Computed values

amorphous SiO2 with 4.1 OH per nm², I atom (in a molecule with no bond to the surface; bonded to Si; one of 4 alike) of intact adsorbed SiI4, coverage 0.69 per nm²
functional: PBEsol ΔSCF on r2SCAN+rVV10 geometries
remark: its lab check passed, but had no case like this; one small patch, and a learned potential made the glass; the surface is metastable, as it has a lower form
core-level I 3d5/2 binding energy (from the vacuum level of the adsorbate-free surface, calibrated to one measured line): 625.81 eV